With PBEsol ΔSCF on r2SCAN+rVV10 geometries, we obtain for an F atom (bonded to B; F-B 1.34 Å) of intact adsorbed BF3 on bare GaAs(110) (coverage 0.74 per nm²) (remark: its lab check passed, but had no case like this) a F 1s binding energy (referenced to the vacuum level of the adsorbate-free surface, calibrated to one measured line) of 690.92 eV. With r2SCAN+rVV10, we obtain for the reaction ZnEt2 → ZnEt* + Et* (dissociative adsorption) on bare Cu2O(111) (1.24 nm² cell) (remark: includes a rearrangement of the surface; the reference surface relaxed to a lower form) a ZPE(adsorbed pre-reaction complex) − ZPE(separated reactants) of -0.04 eV. With detailed balance with unit sticking on RPBE//rev-vdW-DF2, we obtain for CH2CHCHCH2 adsorbed on Al-terminated Ni2Al3(10-11) (remark: the same calculation in rev-vdW-DF2 missed its lab check on binding energies) a common logarithm of the desorption rate coefficient k<sub>des</sub> in s⁻¹ at 200 °C of 0.6, a common logarithm of the desorption rate coefficient k<sub>des</sub> in s⁻¹ at 300 °C of 3.6 and a common logarithm of the desorption rate coefficient k<sub>des</sub> in s⁻¹ at 400 °C of 5.7. With r2SCAN+rVV10 on rev-vdW-DF2 geometries, we obtain for an ordered monolayer of the phosphonic acid C2H7O3P (R-PO(OH)2 → RPO3H* + H*, R = ethyl, H* on a surface anion) on bare wurtzite ZnO(10-10) (2.39 molecules per nm², 2 per cell) (remark: this kind of calculation missed its lab check; such changes were mostly too negative; protons moved, so the layer isn't quite the equation's product) a ΔWF upon coating (vacuum-level offset, band bending not included) of -0.09 eV. With r2SCAN ΔSCF on r2SCAN+rVV10 geometries, we obtain for a Cl atom (bonded to Si; Cl-Si 2.20 Å) of intact adsorbed Si2Cl6 on bare β-Si3N4(0001) (coverage 0.67 per nm²) (remark: not checked against measurements; the surface is metastable, as it has a lower form; partly dissociated, with a bond stretched by over 18%; at best metastable, as a reacted form is lower) a chemical shift ΔE<sub>b</sub> of the chlorine 2p3/2 binding energy relative to chlorine bonded to silicon in Si<sub>2</sub>Cl<sub>6</sub> vapour of -2.81 eV, a ΔBE_initial(Cl 2p3/2) vs. Cl bonded to Si in Si<sub>2</sub>Cl<sub>6</sub>(g) of -1.48 eV and a final-state contribution to the Cl 2p3/2 core-level shift relative to Cl bonded to Si in gas-phase Si<sub>2</sub>Cl<sub>6</sub> of -1.33 eV. With ωB97X-D3(BJ), we obtain for the transition state of the gas-phase ligand exchange In(CH3)3 + BBr3 → In(CH3)2Br + BBr2CH3 (singlet path) a d(In–C) of the breaking bond of 2.23 Å, a MBO of the breaking In–C bond of 0.79, a d(B–Br) of the breaking bond of 1.97 Å, a MBO of the breaking B–Br bond of 1.13, an In-Br distance (forming bond) of 2.83 Å and a MBO of the forming In–Br bond of 0.24. With DFT (r2SCAN), we obtain for a defect pair of silicon on the indium site and gallium on the indium site in bixbyite indium sesquioxide (charge +1, C1 symmetry, atom: the defect's Si, with 4 O as neighbours) a largest wavenumber from the one-atom partial Hessian (rest of the lattice frozen) of 581 cm^-1, a ν̃_E (intermediate-stiffness axis, all other atoms fixed) of 561 cm^-1 and a single-atom vibrational frequency in the softest direction with all other atoms frozen of 523 cm^-1. Calculations on an O atom (bonded to 2 In, 1 Ga and 1 Zn; 3.19 Å from the defect) at an O vacancy with one H 3.5 Å away (charge -1; as H on metal; the missing O was bonded to 3 In and 1 Zn; the metals nearest to the vacant site are Zn at 1.5 Å, Zn at 1.7 Å, Zn at 1.8 Å, Zn at 2.4 Å and Zn at 3.2 Å) in InGaZnO<sub>4</sub> with an amorphous structure with LAK on r2SCAN geometries (remark: such values missed their lab check; a learned potential made the glass; metals trap two of the electrons, and in HSE06 such forms are almost never as stable as charge +1; includes a lasting rearrangement of the glass) yield a C_Q (e²qQ/h) of ¹⁷O of -2.79 MHz. Calculations on an F atom (bonded to W; one of 3 alike) of intact adsorbed WF6 on monoclinic ZrO<sub>2</sub>(-111) hydroxylated to 4.5 bridged OH groups/nm² (coverage 0.75 per nm²) with HSE06 ΔSCF on r2SCAN+rVV10 geometries (remark: not checked against measurements; a bond of the surface opens; less sure, as electrons probably drifted into a level that the hole pulls down) yield a chemical shift ΔE<sub>b</sub> of the fluorine 1s binding energy relative to fluorine bonded to tungsten in WF<sub>6</sub> vapour of -3.51 eV. With RPBE//r2SCAN+rVV10, we obtain for the reaction Y-O-H* + SiCl4 → Y-O-SiCl3* + HCl (next cycle's ligand exchange; following O-H* + YCp3 → O-Y(C5H5)2* + CpH and then O-Y(C5H5)2* + H2O → O-Y(C5H5)(OH)* + CpH and then O-Y(C5H5)(OH)* + H2O → O-Y(OH)2* + CpH; the grafted Y is bonded to three O and one OH of the surface) on α-cristobalite SiO2(101) with 4.9 single silanols per nm² (1.63 nm² cell) (remark: r2SCAN+rVV10 missed its lab check on barriers; a barrierless path may exist; a higher saddle may lie on the way; a surface group had already gained or lost an atom, unlike in the equation; the starting fragment isn't quite the equation's) a barrier height ΔE‡ referenced to the adsorbed reactant state of 0.42 eV, a TS energy relative to isolated reactants of 0.47 eV, a reverse activation energy (largest rise from a minimum to a saddle point) of 1.18 eV and an overall barrier height including desorption, max(E<sub>j</sub> − E<sub>i</sub>) over all states i and later states j of 0.47 eV. Calculations on a Si atom (in C3H9Si; bonded to 3 C, and to O of the surface) of reacted SiMe3Cl (split into C3H9Si (on O and Y) and Cl (on Y)) on Y<sub>2</sub>O<sub>3</sub>(111) (bixbyite, clean surface) (coverage 0.52 per nm²) with HSE06 ΔSCF on r2SCAN+rVV10 geometries (remark: its lab check passed, but had no case like this; other products may be lower) yield a Si 2p3/2 binding energy (referenced to the vacuum level of the adsorbate-free surface, calibrated to one measured line) of 105.74 eV. With PBEsol ΔSCF on r2SCAN+rVV10 geometries, we obtain for a B atom (in BCl2; bonded to 2 Cl, and to F of the surface) of reacted BCl3 (split into BCl2F (with F from the slab, with no bond to the surface) and Cl (on Si)) on Si(111), with one F on each top Si atom (coverage 0.87 per nm²) (remark: not checked against measurements; an idealized termination; other products may be lower) a B 1s binding energy shift relative to B bonded to 3 Cl in gas-phase BCl<sub>3</sub> of -0.17 eV. With DFT (r2SCAN), we obtain for an O atom (of a hydroxyl; neighbours Ga at 1.96 Å (which has 5 O), Ga at 1.98 Å (3 O), In at 2.42 Å (5 O); H at 1.019 Å; 1.02 Å from the defect) at interstitial H (charge -1; as a hydroxyl; nearest metals Ga at 2.3 Å, In at 2.5 Å, Ga at 2.5 Å, In at 2.6 Å and In at 2.9 Å) in a-In–Ga–Zn–O with cation ratio In:Ga:Zn = 3:2:1 (remark: not checked against measurements; a learned potential made the glass; metals trap two of the electrons, and in HSE06 such forms are almost never as stable as charge +1; includes a lasting rearrangement of the glass; without the cell's charged background, about 0.2 eV higher per unit of positive charge; with the core hole its sign may differ) an initial-state ΔBE(O 1s) vs. the O mean in the defect-free film of 0.79 eV and a defect-induced initial-state shift in the O 1s binding energy of the same atom of 1.21 eV. With LAK + Landauer transport, we obtain for the C54 TiSi<sub>2</sub> (131) twin boundary with Zn substituting for Si (2.74 solute atoms per nm², with a the shortest axis and c the longest) (remark: the same calculation in r2SCAN missed its lab check on pure metals' clean boundaries; may not be converged) a segregation-induced change in GB specific resistance of -0.2 fΩ m², a RA of 1.71 fΩ m², a mean electron reflection probability of 51.8 % and a Landauer conductance divided by cross-sectional area of 0.3032 ×10¹⁵ S/m². With r2SCAN+rVV10, we obtain for an unsupported (111) nanosheet comprising 6 cationic layers of orthorhombic Pca21-HfO<sub>2</sub> (polar axis c, with 1 × (OH⁻ added on the positive face and H⁺ added on the negative face), doped with 1 Ti for Hf per 45 Å² cell, dopants in the outermost cation layer at the polarization's negative face) (remark: not checked against measurements) a ΔE<sub>sol</sub> (host + rutile TiO<sub>2</sub> → doped host + monoclinic HfO<sub>2</sub>) of 0.104 eV per Ti. Calculations on Co/Si-terminated CoSi<sub>2</sub>(110) with adsorbed CH<sub>3</sub>C(CH)O with RPBE//rev-vdW-DF2 (remark: the same calculation in rev-vdW-DF2 missed its lab check) yield a formation energy (gas-phase references: CH<sub>4</sub>, H<sub>2</sub>O, H<sub>2</sub>) of 3.32 eV. Calculations on Na/Nb co-doped BaTiO<sub>3</sub> perovskite (1 Na replacing Ba and 1 Nb replacing Ti per 8 f.u.) (one quasi-random cell, stress-free) with r2SCAN+rVV10 (remark: not checked against measurements) yield an energy with respect to 0.875 BaTiO<sub>3</sub> + 0.125 NaNbO<sub>3</sub> in their perovskite phases of 46.9 meV per formula unit. With r2SCAN on HSE06 geometries, we obtain for a defect pair of a substitutional magnesium impurity and a substitutional germanium impurity in diamond (carbon) (charge +1, spin 1/2, about Cs symmetry, nucleus: C with 4 C at 1.48 to 1.57 Å, 1.48 Å from the atom with the most spin, mean of 2 alike) (remark: in a test radical the isotropic part was over 25% off the all-electron value) an A<sub>iso</sub>(¹³C) of -10.7 MHz and a ¹³C anisotropic hyperfine parameter b (A∥ = a + 2b) of 2.61 MHz. With hybrid DFT (HSE06), we obtain for a Si dangling bond (backed by two Si and one Ge) with B in place of the Si near the interface of HfO2/SiO2 on Si0.75Ge0.25(001) strained to Si (0.5 Å into the Si0.75Ge0.25 from interface 1, the upper (001) face of Si0.75Ge0.25 against SiO2) (remark: one site in one model; this method missed its lab check) a (0/-1) charge transition level above the VBM of Si<sub>0.75</sub>Ge<sub>0.25</sub> of 0.73 eV. With r2SCAN+rVV10, we obtain for C<sub>2</sub>H<sub>4</sub> on W(110) precovered with 0.5 ML O in threefold hollow sites, (2×1) cell (coverage 0.88 per nm², intact) a surface deformation energy of 0.25 eV, an E<sub>def</sub>(adsorbate) of 1.98 eV, a ΔE<sub>int</sub> of the deformed adsorbate and slab of -3.71 eV, an adsorption energy contribution from nonlocal vdW correlation of -0.35 eV, a zero-point energy change upon adsorption (ΔZPE) of 0.04 eV and a harmonic wavenumber of the highest-frequency adsorbate mode of 3112 cm^-1. Calculations on a single Zn adatom at an A step (with a square microfacet) of Zn(0001) with transition-state theory on PBEsol with r2SCAN+rVV10's prefactor (remark: the same calculation in r2SCAN+rVV10 missed its lab check on barriers; the prefactor is assumed, and may be tenfold off; only a scale, as the barrier is under 3 kT) yield an exchange rate per path for step descent at 100 °C of 5.6e+10 s⁻¹, an exchange rate per path for step descent at 250 °C of 1.2e+11 s⁻¹ and an exchange rate per path for step descent at 400 °C of 1.8e+11 s⁻¹. With PBEsol on HSE06 geometries, we obtain for a defect pair of yttrium on the hafnium site and silicon on the hafnium site in o-hafnium dioxide (Pca2<sub>1</sub>, #29) (charge 0, spin 1/2, about C1 symmetry, nucleus: Hf with 7 O at 2.08 to 2.34 Å, 3.38 Å from the atom with the most spin) (remark: a lower, rearranged state exists; the electron may be partly the host's own) a Voronoi atomic spin population ρ of -0.001 electrons. Calculations on an O atom (bonded to 2 In and 2 Ga at 1.93 to 2.25 Å) in amorphous indium-gallium oxide (1:2 In:Ga) (defect-free, quenched sample 4) with HSE06 on r2SCAN geometries (remark: such values missed their lab check; a learned potential made the glass) yield a C_Q (e²qQ/h) of ¹⁷O of -3.59 MHz. Calculations on the reaction La(NH2)2* + Cl* + NH3(g) → La(NH2)3* + HCl(g) at a top La atom (originally bonded to 8 Cl) on LaCl<sub>3</sub> (10-10) (1.96 nm² cell) with RPBE//r2SCAN+rVV10 (remark: not checked against measurements; a state may be metastable) yield a ΔE<sub>uptake</sub> of the ligand of 1.59 eV. With hybrid DFT (HSE06), we obtain for a near-interface H interstitial at HfO<sub>2</sub> on GaAs(110) (0.0 Å into the GaAs from interface 2, the lower (110) face of GaAs against HfO2, bonded to 1 H at charge +1, bonded to 1 Hf at charge -1) (remark: one site in one model; the defect moves or rebonds away from this site) a total spin magnetization in charge state 0 of 1 Bohr magnetons, a distance from the H atom to its nearest bonded neighbour, H, charge state 0 of 0.757 Å, an intrinsic atomic orbital charge, H atom, q = 0 of 0.04 e and a largest Hirshfeld atomic magnetic moment, on Ga, in charge state 0 of 0.40 Bohr magnetons. With RPBE//r2SCAN+rVV10, we obtain for the reaction 1/2 F2(g) → F(surface) on F/Nb(110) with 19.6 F atoms nm⁻² adsorbed on the originally clean surface (0.92 nm² cell) (remark: r2SCAN+rVV10 missed its lab check; a rebuilt layer, which a real surface needn't reach) a mean energy change of the reaction on going from zero to this coverage of -4.00 eV and a mean differential reaction energy over the coverage step from 13.0 per nm² to this coverage of -3.28 eV. With ωB97M-V/SMD//B3LYP-D4, we obtain for aqueous silicon–hydrogen bond oxidation in the SiH(SiH<sub>3</sub>)<sub>2</sub>–H cluster model of Si with HO<sub>2</sub>⁻ as the oxidant (4 further explicit waters, etchant at 1 mol/L, multistep oxidation) (remark: this method missed its lab check) a Δ‡G at 25 °C (greatest increase from the reactants or any preceding local minimum) of 83.3 kJ/mol, a log10 k (Eyring, per bond, k in s⁻¹, 25 °C, 1 M etchant) of -1.8 and an Eyring log(k<sub>2</sub>/M⁻¹ s⁻¹) per bond at 25 °C and infinite dilution of -1.8. With r2SCAN on HSE06 geometries, we obtain for a defect pair of silicon on the hafnium site and gallium on the hafnium site in ordered Hf<sub>0.5</sub>Zr<sub>0.5</sub>O<sub>2</sub> (Pc, #7) (polar orthorhombic phase, Hf and Zr in alternate (001) planes, charge 0, spin 1/2, about C1 symmetry, nucleus: O with 1 Si at 1.74 Å and 1 Zr at 2.39 Å, with the most spin) (remark: a lower, rearranged state exists; in a test radical the isotropic part was over 25% off the all-electron value) an isotropic hyperfine parameter a for ¹⁷O of -89.1 MHz and an A<sub>dip</sub>(¹⁷O) (A∥ = A<sub>iso</sub> + 2A_dip) of -107 MHz. Calculations on an O atom (bonded to 1 Ga and 2 Zn at 1.80 to 1.97 Å) in amorphous gallium-zinc oxide (2:1 Ga:Zn) (defect-free, quenched sample 7) with DFT (r2SCAN) (remark: such values missed their lab check; a learned potential made the glass) yield a C_Q (e²qQ/h) of ¹⁷O of 4.25 MHz and a quadrupolar asymmetry parameter η<sub>Q</sub> of 0.89. Calculations on a defect pair of magnesium on the aluminum site and hafnium on the aluminum site in corundum (aluminium oxide) (charge +1, spin 1/2, about C1 symmetry) with DD-PBE0 on HSE06 geometries yield a net spin magnetization summed over all Al sites of -0.02 electrons, a net spin magnetization summed over all Hf sites of 0.00 electrons, a net spin magnetization summed over all Mg sites of 0.01 electrons and a net spin magnetization summed over all O sites of 1.02 electrons. With r2SCAN+rVV10, we obtain for an isolated H adatom on Au(100) an adatom–Au bond length (shortest) at the lowest-barrier diffusion transition state of 1.69 Å, a height above the topmost atom of the clean surface at the saddle point of the lowest-barrier hop of 0.82 Å, a q<sub>Bader</sub> at the saddle point of the easiest hop of -0.04 e and a magnitude of the adatom's Hirshfeld magnetic moment (spin only) at the easiest hop's transition state of 0.00 Bohr magnetons. With DFT (r2SCAN), we obtain for an O atom (bonded to 2 In, 1 Ga and 1 Zn at 1.88 to 2.57 Å) in a-In–Ga–Zn–O with cation ratio In:Ga:Zn = 5:1:3 (defect-free, quenched sample 5) (remark: such values missed their lab check; a learned potential made the glass) a C_Q (e²qQ/h) of ¹⁷O of 3.79 MHz and a quadrupolar asymmetry parameter η<sub>Q</sub> of 0.43.